Calculated properties

| compound | case | functional | remark | result |
|---|---|---|---|---|
| amorphous SiO2 with 4.1 OH per nm² | reaction Ru(cymene)(chd) → Ru(cymene)* + chd (with further changes of bonds; Ru(cymene)(chd) = (1,3-cyclohexadiene)(p-cymene)ruthenium), 1.45 nm² cell, gas at 10 Pa | transition-state theory on ωB97M-V//r2SCAN+rVV10 | r2SCAN+rVV10 missed its lab check on sticking probabilities; a lower path may exist; one patch of a glass that a learned potential made; other bonds change too; the adsorbed product is no minimum; the products lie above the transition state; the saddle may be that of another motion; the slab has a lower form; with estimated vibrations | common logarithm of the net per-site reaction rate in s⁻¹ at 150 °C, competition from other reactions ignored -12.1; common logarithm of the net per-site reaction rate in s⁻¹ at 250 °C, competition from other reactions ignored -10.0; common logarithm of the net per-site reaction rate in s⁻¹ at 350 °C, competition from other reactions ignored -8.9; common logarithm of the net per-site reaction rate in s⁻¹ at 450 °C, competition from other reactions ignored -8.1 |
| I loss from SiI₃N(CH₃)₂* to give SiI₂N(CH₃)₂* and I* on the Si-terminated (101̄1) facet of hexagonal-phase MoSi₂ | - | r2SCAN+rVV10//rev-vdW-DF2 | the same calculation in rev-vdW-DF2 missed its lab check; the surface itself rearranges | activation energy from the adsorbed reactant 0.25 eV; Ea,app (from the gas-phase reactant) -0.61 eV |
| Si₂N₂O film on the Si(001) substrate | O atom (bonded to 2 Si at 1.58 to 1.60 Å with an angle of 149°; 4.6 Å into the amorphous Si2N2O from the interface) in a stack | r2SCAN ΔSCF on HSE06 geometries | atoms' shifts narrowly missed their lab check; one small model of the interface | O 1s chemical shift from the average binding energy in the bulk-like region of the amorphous Si₂N₂O -0.08 eV |
| Cl-terminated Si(001)-(2×1) under +1.5% in-plane strain | reaction H2(g) + Cl* → H* + HCl(g) (exchange with a surface group; the two bonds swap partners) at a surface Si atom, 2.44 nm² surface cell | r2SCAN+rVV10 | not checked against measurements | activation energy from the adsorbed state 1.92 eV; apparent activation energy (TS relative to the separated reactants) 1.90 eV; energy barrier of the reverse surface reaction, from adsorbed products 1.25 eV |